Computed values

crystal & case & method & remark & ETS relative to the separated reactants [eV] & Ea from the adsorbed state [eV] \\
\hline
amorphous HfO2 with 6.7×10¹⁴ OH/cm² & reaction O-H* + ZrCp(NMe2)3 → O-Zr(C5H5)(NMe2)2* + HNMe2 (ZrCp(NMe2)3 = (cyclopentadienyl)tris(dimethylamido)zirconium) at a full inhibitor layer of (dimethylamino)trimethylsilane (bound by SiMe3(NMe2) + H* → SiC3H9* + C2H7N; 2.5 per nm²), A = 1.19 nm² per cell & ωB97M-V//r2SCAN+rVV10 & not checked against measurements; a surface atom is drawn up, over an unknown barrier; an unconfirmed saddle; one patch of a glass that a learned potential made & 1.10 & 2.02 \\